According to HSE06 ΔSCF on r2SCAN+rVV10 geometries, a surface Zr atom (bonded to 6 O, and to O of the adsorbate; 1.1 Å below the adsorbate-free surface's top heavy atom) beside reacted acetylacetone (enol) (split into C5H7O2 (on Zr) and H (on O)) on pristine monoclinic ZrO₂(001) (surface concentration Γ = 0.93 nm⁻²) (remark: its lab check passed, but had no case like this; the surface is metastable, as it has a lower form; its calibration, in a metal, may not carry over; other products may be lower; less sure for a transition metal in a compound) has a Zr 3d5/2 BE (vs. E_vac of the adsorbate-free surface, one-point calibration to experiment) of 187.22 eV.
According to LAK on r2SCAN geometries, an O atom (bonded to 2 Ga and 1 Zn; 2.91 Å from the defect) at an O vacancy holding one H (charge +1; as H on metal; the missing O was bonded to 1 Ga and 2 Zn; nearest metals Ga at 1.8 Å, Zn at 2.1 Å, Zn at 2.8 Å, Zn at 3.2 Å and Zn at 3.3 Å) in amorphous phase of In-Ga-Zn-O with 1:1:4 cation stoichiometry (remark: such values missed their lab check; a learned potential made the glass) has a C_Q(¹⁷O) of 4.52 MHz.